Calculated properties

B1 cadmium selenide (at 0.5 GPa) was studied in r²SCAN (remark: doubtful: the average over energy may be far from the value at the Fermi level itself, and can even change the other way), where its density of states within about 0.2 eV of the Fermi energy equals 0.172 states/eV per atom and its mean magnitude of the group velocity on the Fermi surface equals 3.159 10⁵ m/s.

LuCoH6 [R-3m, #166] (+1.5% biaxial strain in the (0001) plane) was studied in PBEsol (remark: without LO-TO splitting), where its highest-frequency Γ mode without LO–TO splitting equals 2001 cm^-1.